First-principles data

formula, system, theory, remark, ¹¹⁵In nuclear quadrupole coupling constant (C_Q) [MHz]
a-InGaZnO4 cooled at a rate of 270 × 10¹² K/s, "In atom (bonded to 6 O; 3.59 Å from the defect) at an O vacancy (charge +2; the missing O was bonded to 1 In, 1 Ga and 2 Zn; nearest metals Zn at 1.6 Å, In at 2.3 Å, Zn at 2.3 Å, Ga at 2.7 Å and In at 3.4 Å)", HSE06 on r²SCAN geometries, "such values missed their lab check, which had only other elements; a learned potential made the glass", 177